DFT results

Ba4Cu (space group Cmce, no. 64) / optB86b-vdW / volume per atom 50.4 Å³ per atom
Br2NpSe2 (space group P-1, no. 2) / r2SCAN+rVV10 / calculated density 5.93 g/cm³ / decomposition energy ΔEd (compound minus competing phases) 50 meV atom⁻¹ / cohesive energy 3.98 eV per atom
MnN2W (space group Pbcm, no. 57) / r2SCAN / shear modulus 130 GPa / Young's modulus 337 GPa
Nb2OsRe(1 1 0) surface (space group Fm-3m, no. 225), slab: large / r2SCAN / r²SCAN adsorption energy of O -2.426 eV
Cd5OS4 (space group I-4m2) / HSE06 / calculated VBM–CBM gap 1.74 eV
AgGa5S8 (space group F-43m, no. 216) / r2SCAN / ε_elec from r2SCAN 7.98
BiLiO3 (space group Pccn, no. 56) / HSE06 / calculated VBM–CBM gap 1.60 eV [expt.: optical gap = 1.7 eV (diffuse reflectance)]
B2Mo2Os (space group Pnnm, no. 58) / r2SCAN / E_f -0.37 eV per atom